{"compound": "rhombohedral Sr2TeCl2", "space_group": "R-3m, rhombohedral", "method": "HSE06+D3", "single-crystal elastic constant C33 [GPa]": 17.15, "single-crystal elastic constant C44 [GPa]": 4.48, "polycrystalline Poisson's ratio ν (Hill average)": 0.283}
{"compound": "trigonal IrMgCsCl6", "space_group": "P312, trigonal", "method": "DFT-PBEsol", "single-crystal elastic constant C33 [GPa]": 26.95, "single-crystal elastic constant C44 [GPa]": 6.73, "optical transition energy (median) [eV]": 8.663, "polycrystalline Poisson's ratio ν (Hill average)": 0.311, "polycrystalline longitudinal sound velocity [km s⁻¹]": 2.980, "polycrystalline transverse sound velocity [km s⁻¹]": 1.560}
{"compound": "trigonal AlGa7Se8", "space_group": "P3m1, trigonal", "method": "rVV10", "single-crystal elastic constant C33 [GPa]": 38.49, "single-crystal elastic constant C44 [GPa]": 8.39, "polycrystalline Poisson's ratio ν (Hill average)": 0.265, "hole effective mass (harmonic mean over directions) [mₑ]": 0.147}
{"compound": "tetragonal AuCuK2C4", "space_group": "P4/mmm, tetragonal", "system": "using the Rb2CuAuC4 cell parameters", "method": "DFT-r2SCAN", "single-crystal elastic constant C33 [GPa]": 346.7, "single-crystal elastic constant C44 [GPa]": 0.98, "polycrystalline Poisson's ratio ν (Hill average)": 0.274}
{"compound": "hexagonal GaRbAsH", "space_group": "P6_3mc, hexagonal", "method": "DFT-PBEsol", "single-crystal elastic constant C33 [GPa]": 47.47, "single-crystal elastic constant C44 [GPa]": 22.37, "polycrystalline Poisson's ratio ν (Hill average)": 0.232, "polycrystalline longitudinal sound velocity [km s⁻¹]": 3.951, "polycrystalline transverse sound velocity [km s⁻¹]": 2.333, "Debye temperature from elastic wave velocities [K]": 271.3}
{"compound": "tetragonal NiFr2H4", "space_group": "I4/mmm, tetragonal", "system": "using the Fr2PtH4 cell parameters", "method": "DFT-PBEsol", "single-crystal elastic constant C33 [GPa]": 24.20, "single-crystal elastic constant C44 [GPa]": 4.21, "polycrystalline Poisson's ratio ν (Hill average)": 0.305, "polycrystalline longitudinal sound velocity [km s⁻¹]": 1.805, "polycrystalline transverse sound velocity [km s⁻¹]": 0.955, "Debye temperature from elastic wave velocities [K]": 109.8}
{"compound": "Ti2FeN", "space_group": "R-3m", "method": "DFT-r2SCAN", "single-crystal elastic constant C33 [GPa]": 289.2, "single-crystal elastic constant C44 [GPa]": 16.65, "maximum atom-resolved spin moment [μ_B]": 2.311}
{"compound": "trigonal Zn2Sc2O5", "space_group": "P-3m1, trigonal", "method": "rev-vdW-DF2", "single-crystal elastic constant C33 [GPa]": 65.30, "single-crystal elastic constant C44 [GPa]": 4.76, "polycrystalline Poisson's ratio ν (Hill average)": 0.352}
{"compound": "tetragonal Tl2La4O", "space_group": "I4/mmm, tetragonal", "method": "DFT-PBEsol", "single-crystal elastic constant C33 [GPa]": 68.49, "single-crystal elastic constant C44 [GPa]": 11.10, "polycrystalline Poisson's ratio ν (Hill average)": 0.345, "polycrystalline longitudinal sound velocity [km s⁻¹]": 3.253, "polycrystalline transverse sound velocity [km s⁻¹]": 1.580, "Debye temperature from elastic wave velocities [K]": 172.6}
{"compound": "hexagonal Ru2Te", "space_group": "P6_3/mmc, hexagonal", "method": "DFT-HSE06", "single-crystal elastic constant C33 [GPa]": 263.9, "single-crystal elastic constant C44 [GPa]": 59.48, "polycrystalline Poisson's ratio ν (Hill average)": 0.378, "polycrystalline longitudinal sound velocity [km s⁻¹]": 5.043, "polycrystalline transverse sound velocity [km s⁻¹]": 2.236, "Debye temperature from elastic wave velocities [K]": 290.8}
{"compound": "Zr2PtNi3Si4", "space_group": "P-4m2", "method": "DFT-PBEsol", "single-crystal elastic constant C33 [GPa]": 277.4, "single-crystal elastic constant C44 [GPa]": 94.09, "polycrystalline Poisson's ratio ν (Hill average)": 0.327, "polycrystalline longitudinal sound velocity [km s⁻¹]": 6.066, "polycrystalline transverse sound velocity [km s⁻¹]": 3.075, "Debye temperature from elastic wave velocities [K]": 426.2}
{"compound": "hexagonal AlPd2Y", "space_group": "P6_3/mmc, hexagonal", "method": "DFT-HSE06", "single-crystal elastic constant C33 [GPa]": 147.8, "single-crystal elastic constant C44 [GPa]": 36.11, "polycrystalline Poisson's ratio ν (Hill average)": 0.360, "polycrystalline longitudinal sound velocity [km s⁻¹]": 4.579, "polycrystalline transverse sound velocity [km s⁻¹]": 2.139, "Debye temperature from elastic wave velocities [K]": 269.8}
{"compound": "Sc8Si", "space_group": "I4/mmm", "method": "DFT-r2SCAN", "single-crystal elastic constant C33 [GPa]": 78.75, "single-crystal elastic constant C44 [GPa]": 43.42, "polycrystalline Poisson's ratio ν (Hill average)": 0.300, "polycrystalline longitudinal sound velocity [km s⁻¹]": 5.625, "polycrystalline transverse sound velocity [km s⁻¹]": 3.004, "Debye temperature from elastic wave velocities [K]": 352.6}
{"compound": "trigonal Rb3Cl2Br", "space_group": "P-3m1, trigonal", "method": "PBEsol+D3", "single-crystal elastic constant C33 [GPa]": 20.34, "single-crystal elastic constant C44 [GPa]": 11.79, "polycrystalline Poisson's ratio ν (Hill average)": 0.289, "polycrystalline longitudinal sound velocity [km s⁻¹]": 2.835, "polycrystalline transverse sound velocity [km s⁻¹]": 1.544, "Debye temperature from elastic wave velocities [K]": 154.1}
{"compound": "tetragonal In3LiP2Te2", "space_group": "P-4m2, tetragonal", "method": "N12", "single-crystal elastic constant C33 [GPa]": 55.09, "single-crystal elastic constant C44 [GPa]": 14.98, "polycrystalline Poisson's ratio ν (Hill average)": 0.313, "polycrystalline longitudinal sound velocity [km s⁻¹]": 3.643, "polycrystalline transverse sound velocity [km s⁻¹]": 1.899, "Debye temperature from elastic wave velocities [K]": 207.5}
{"compound": "tetragonal Ga6NiSr", "space_group": "P4/mmm, tetragonal", "method": "DFT-PBEsol", "single-crystal elastic constant C33 [GPa]": 144.3, "single-crystal elastic constant C44 [GPa]": 40.41, "polycrystalline Poisson's ratio ν (Hill average)": 0.261, "polycrystalline longitudinal sound velocity [km s⁻¹]": 4.509, "polycrystalline transverse sound velocity [km s⁻¹]": 2.566, "Debye temperature from elastic wave velocities [K]": 324.1}